Computed values

formula & symmetry & system & theory & remark & maximum local spin moment [μ_B] & experiment \\
\hline
Zn8In8PO19 & R3m & - & r2SCAN+D3(BJ)-ATM & - & 0.320 & - \\
RbUAuTe$_{3}$ (110) surface & Cmcm, orthorhombic & thickness t = 4.2 Å & DFT (PBEsol) & - & 2.137 & - \\
NiSO4 & Cmcm & - & DFT (PBEsol) & not the ground state & 1.626 & ordered moment 2.1 μB (CrVO4 type, for Ni, neutron diffraction) \\
ilmenite-type ZnGeO$_{3}$ & - & Fe$_{Zn}$ center, sublattice concentration 1/8 & r2SCAN meta-GGA & - & 3.562 & - \\
K2NaCrH6 & Fm-3m & (110) surface, 5.7 Å film & GAM & - & 3.127 & - \\
Ca$_{3}$CoMnO$_{6}$ & R$\bar{3}$c, rhombohedral & - & r2SCAN0 & - & 2.953 & - \\
alpha-TeO$_{2}$ & - & W$_{Te}$ center, sublattice concentration 1/8 & HSE06 hybrid DFT & doubtful: differences from other cells or methods may come from unequal k-meshes, smearings or other settings & 1.053 & - \\
BaAgCrTe$_{3}$ & P2$_{1}$/m, monoclinic & - & DFT (PBEsol) & - & 3.093 & - \\
Cl6Cs2Ru & Fm-3m & Rb substituting for Cs, 1 out of 8 & r2SCAN meta-GGA & doubtful: the cells may be in different spin or electronic states, so their differences needn't come from the stated change & 1.464 & - \\
BaV$_{3}$O$_{8}$ & P2$_{1}$/m, monoclinic & - & r2SCAN+D3(BJ)-ATM & - & 0.701 & - \\
Cs$_{2}$MoF$_{6}$ & P$\bar{3}$m1, trigonal & - & HSE06 hybrid DFT & - & 1.280 & - \\
Cs2LiCrBr6 & P-3m1 & (10-10) surface, 12.9 Å film & BLYP & - & 2.864 & - \\
NiS6F2 & C2/m & - & r2SCAN+rVV10 & not the ground state & 1.664 & - \\
Ba$_{2}$TbNbO$_{6}$ & I4/m, tetragonal & - & HISS & - & 5.887 & - \\
KGdS2 & R-3m & N substituting for S, 12.5% N & DD-RSH-CAM & doubtful & 6.957 & - \\
Fe$_{3}$N$_{2}$ (001) surface & Pnma, orthorhombic & thickness t = 5.5 Å & HISS & doubtful: the cells may be in different spin or electronic states, so their differences needn't come from the stated change & 3.422 & - \\
NpAl$_{4}$ (100) surface & Imma, orthorhombic & thickness t = 4.4 Å & r2SCAN meta-GGA & not the ground state; doubtful: the result may have an error that comes from the set-up or the analysis & 3.792 & - \\
GdFeO3-type YVO$_{3}$ (001) surface & - & thickness t = 5.2 Å & HSE06 hybrid DFT & - & 1.534 & - \\
Li$_{2}$MnF$_{5}$ & C2/c, monoclinic & - & r2SCAN+rVV10 & - & 3.422 & - \\
Sr3CaIrO6 & R-3c & - & r2SCAN+D3(BJ)-ATM & - & 0.516 & - \\
PbMnBr$_{4}$ & P2/m, monoclinic & atomically thin sheet, 3-layer slab & LDA+U & - & 4.607 & - \\
EuFCl & P4/nmm, tetragonal & - & DFT (PBEsol) & - & 6.787 & - \\
BaSr$_{2}$FeO$_{5}$ & - & thin (010)-oriented layer, ca. 12 Å thick, in the ordered crystal's own setting, outermost O sites occupied by Se & r2SCAN meta-GGA & - & 3.912 & - \\
HfZrV2S8 & C2/m & sheet, 2 layers & HSE06+D3(BJ) & - & 1.095 & - \\